Simulation summary

compound & functional & shortest Ru–Al bond length between adsorbate and surface [Å] & shortest bond from adsorbate Ru to surface Ru [Å] & d(Ru–C) in the adsorbate [Å] & d(C–O) in the adsorbate [Å] \\
\hline
Ru(CO)2 adsorbed on Al-terminated RuAl(100) & rev-vdW-DF2 & 2.53 & 2.98 & 1.90 & 1.17 \\